Computed values

compound; space group; functional; elastic tensor component C33 [GPa]; elastic tensor component C44 [GPa]; Poisson's ratio (Hill); polycrystalline longitudinal elastic wave velocity v_l [km s⁻¹]; transverse elastic wave velocity in the polycrystal [km s⁻¹]; Debye temperature from elastic wave velocities [K]
rhombohedral AuBa2N; R-3m, #166; DFT-PBEsol; 81.89; 25.72; 0.312; 2.984; 1.560; 173.5
trigonal GaNaAsH; P3m1, #156; DFT-PBEsol; 34.21; 17.79; 0.221; 4.159; 2.490; 311.4